First-principles data

Formula, System, Functional, Smallest bonded Hf–O distance [angstrom], Largest bonded Hf–O distance [angstrom], Bond length between surface Hf and adsorbate O [angstrom]
OH-terminated m-HfO2(001) (7.6 bridging OH nm⁻²), "surface Hf atom (bonded to 6 O, and to O of the adsorbate; 1.1 Å below the adsorbate-free surface's top heavy atom) beside intact adsorbed RuO4, surface concentration Γ = 0.95 nm⁻²", r2SCAN+rVV10, 2.03, 2.22, 2.38